Simulation summary

With RS-DDH, we obtain for wurtzite magnesium selenide [P63mc] (+2% biaxial strain in the (0001) plane, other dimensions held) a calculated Eg of 3.99 eV. When unstrained MgSe (zinc blende, F-43m) is measured, the band gap is 4.05 eV (300 K).

Calculations on Sc2CdSeTe3 [P1] with r2SCAN+D3(BJ)-ATM+SOC yield an atomic volume of 34.6 Å^3/atom.

Calculations on CsLi2F3 [I4/mmm] with AM05 yield a calculated Eg of 7.10 eV.

With LDA, we obtain for CdZn2BeSeTe3 [Pm] (at 2 GPa) a calculated Eg of 0.78 eV.

With MACE-MPA-0 (machine-learned potential), we obtain for Mo4Ti4C3N [I4mm] a lowest zone-center optical phonon frequency (negative if imaginary) of 127.6 cm^-1.

With PBEsol, we obtain for V2BC [Amm2] a near-Fermi-level density of states (DOS, window half-width ≈ 0.2 eV) of 0.500 states/eV per atom, an avg. Fermi velocity vF of 3.979 10⁵ m/s, a Voigt–Reuss–Hill shear modulus of 227.5 GPa, a Young's modulus E in the Hill approximation of 551.5 GPa, a Voigt-Reuss-Hill Poisson ratio ν_VRH of 0.212 and a vL (polycrystal) of 10.07 km/s.

Calculations on GaAlB2Sb3As [Pm] with r2SCAN yield a max. Γ phonon freq. (computed cell) of 568.7 cm^-1 and a formation energy referenced to the Pm phases of AlB3Sb3As and AlGa3Sb3As of 28.03 meV atom⁻¹.

With r2SCAN, we obtain for ordered Hf0.5Zr2.5Rh2Cu [I4mm] a near-Fermi-level density of states (DOS, window half-width ≈ 0.4 eV) of 0.787 states/eV per atom, a max. Γ phonon freq. (computed cell) of 208.9 cm^-1 and a formation energy referenced to the P4/mmm phases of Hf3Rh2Cu and Zr3Rh2Cu of 2.896 meV atom⁻¹.